Simulation summary

Formula & Space group & Case & Theory & Result & measured \\
\hline
CrNi2B4 & Immm & - & r²SCAN & D_calc 6.43 g/cm3; energy above the convex hull of competing phases 11 meV per atom; cohesive energy of the solid 5.66 eV per atom; density of states at the Fermi level 0.33 per eV per atom & - \\
3R-NbS2 & R3m & no spin & r2SCAN+D4 & D_calc 4.38 g/cm3; density of states at the Fermi level 0.935 per eV per atom & NbS2 (rhombohedral, R3m): density = 4.4 g/cm³ (298 K) \\
calcium copper antimonide CaCuSb & P63/mmc, #194 & - & r²SCAN & D_calc 5.35 g/cm3; energy above the convex hull of competing phases -63 meV per atom; cohesive energy of the solid 3.63 eV per atom; density of states at the Fermi level 0.02 per eV per atom & - \\
NbB & Fm-3m & - & r²SCAN & D_calc 7.03 g/cm3; cohesive energy of the solid 6.97 eV per atom; density of states at the Fermi level 0.19 per eV per atom & NbB (δ, orthorhombic, Cmcm): density = 7.57 g/cm³ (theoretical density) \\
yttrium gallium telluride Y3GaTe2 & I4/mmm, #139 & - & r²SCAN & D_calc 5.74 g/cm3; energy above the convex hull of competing phases 58 meV per atom; cohesive energy of the solid 4.57 eV per atom; density of states at the Fermi level 0.37 per eV per atom & - \\
Bi3O2Se3 & I4/mmm, #139 & - & r2SCAN+D4 & D_calc 8.21 g/cm3; energy above the convex hull of competing phases 36 meV per atom & - \\
CaNd5In3 & P-62m & - & r²SCAN & D_calc 6.58 g/cm3; energy above the convex hull of competing phases -3 meV per atom; density of states at the Fermi level 0.39 per eV per atom & - \\
IrZn4 & I4/m & - & r²SCAN & D_calc 10.94 g/cm3; energy above the convex hull of competing phases 37 meV per atom; cohesive energy of the solid 2.80 eV per atom; density of states at the Fermi level 0.30 per eV per atom & - \\
calcium magnesium silicide & Pnma, #62 & - & r²SCAN & D_calc 2.25 g/cm3; energy above the convex hull of competing phases -80 meV per atom; cohesive energy of the solid 3.33 eV per atom & - \\
Ca8Pt7CF48 & R-3, #148 & - & r2SCAN0 & D_calc 4.78 g/cm3; energy above the convex hull of competing phases 100 meV per atom & - \\
cesium rhodium phosphide CsRhP & P4/nmm, #129 & - & vdW-DF3-opt2 & D_calc 4.86 g/cm3; energy above the convex hull of competing phases -8 meV per atom; density of states at the Fermi level 0.59 per eV per atom & - \\
Hg7Cd24ZnSe32 & P-43m & - & r2SCAN+rVV10 & D_calc 6.13 g/cm3; energy above the convex hull of competing phases 9 meV per atom; cohesive energy of the solid 2.56 eV per atom & - \\
palladium silver antimonide Pd14AgSb & P4/mmm, #123 & - & BEEF-vdW & D_calc 11.01 g/cm3; energy above the convex hull of competing phases 0 meV per atom; density of states at the Fermi level 1.35 per eV per atom & - \\
copper indium selenide Cu2InSe3 & Cc, #9 & - & r2SCAN+rVV10 & D_calc 5.85 g/cm3; energy above the convex hull of competing phases -6 meV per atom; cohesive energy of the solid 3.60 eV per atom; density of states at the Fermi level 0.46 per eV per atom & - \\
Ca7CrV8O16 & P1 & - & HSE06 & D_calc 4.53 g/cm3; energy above the convex hull of competing phases 46 meV per atom & - \\
ordered ZnTe0.5S0.5 & P-4m2, #115 & - & r2SCAN+rVV10 & D_calc 5.13 g/cm3; energy above the convex hull of competing phases 66 meV per atom; cohesive energy of the solid 2.92 eV per atom & - \\